DFT results

PET-OMAD-S (machine-learned potential) run on Si2GeSn [Pmm2], +1.5% biaxial strain in the (001) plane finished: lowest optical phonon at the zone centre (negative if imaginary) = 73.09 cm⁻¹
MACE-MPA-0 (machine-learned potential) run on zirconium titanium niobium nitride (ZrTi₂NbN₄) [#99] finished: lowest optical phonon at the zone centre (negative if imaginary) = 99.15 cm⁻¹
optB88-vdW run on LaCu2 [P6/mmm], at 7.5 GPa finished: lowest optical phonon at the zone centre (negative if imaginary) = 143.2 cm⁻¹
GGA-PBEsol run on KO₃Br [#160], at 4.5 GPa finished: lowest optical phonon at the zone centre (negative if imaginary) = 122.0 cm⁻¹